Simulation summary

With LAK on r²SCAN geometries, we obtain for an O atom (bonded to 3 In and 1 Zn at 1.98 to 2.26 Å) in non-crystalline In-Zn oxide of metal composition In:Zn = 2:1 (quenched structure 3, no defects) (remark: such values missed their lab check; a learned potential made the glass) a C_Q(¹⁷O) of 1.41 MHz.
Calculations on an O atom (bonded to 4 In; 3.70 Å from the defect) at interstitial H (charge -1; as a hydroxyl; nearest metals In at 2.7 Å, In at 2.8 Å, Zn at 2.9 Å, In at 3.2 Å and In at 3.3 Å) in amorphous indium gallium zinc oxide with an atomic ratio of In:Ga:Zn = 10:1:1 with r2SCAN (remark: such values missed their lab check; a learned potential made the glass; it may ionize in a larger cell; metals trap two of the electrons, and in HSE06 such forms are almost never as stable as charge +1) yield a C_Q(¹⁷O) of 2.22 MHz and an EFG tensor asymmetry of 0.83.
With r2SCAN, we obtain for an O atom (bonded to 3 In and 1 Zn; 3.05 Å from the defect) at an O vacancy holding two H (charge +2; as one H on metal and a hydroxyl; the missing O was bonded to 1 In and 2 Ga; nearest metals Ga at 1.9 Å, Ga at 2.2 Å, In at 2.8 Å, In at 3.4 Å and In at 3.5 Å) in amorphous indium gallium zinc oxide with an atomic ratio of In:Ga:Zn = 3:1:1 (remark: such values missed their lab check; a learned potential made the glass) a C_Q(¹⁷O) of 3.72 MHz and an EFG tensor asymmetry of 0.13.
With r2SCAN, we obtain for an O atom (of a hydroxyl; neighbours Ga at 1.89 Å (which has 5 O), In at 2.10 Å (6 O), Zn at 2.27 Å (5 O); H at 0.990 Å; 0.99 Å from the defect) at interstitial H (charge +1; as a hydroxyl; nearest metals Ga at 2.4 Å, Ga at 2.5 Å, Ga at 2.6 Å, In at 2.8 Å and Zn at 2.8 Å) in amorphous In-Ga-Zn oxide (In:Ga:Zn = 2:3:1) (remark: such values missed their lab check; a learned potential made the glass) a C_Q(¹⁷O) of -4.97 MHz and an EFG tensor asymmetry of 0.63.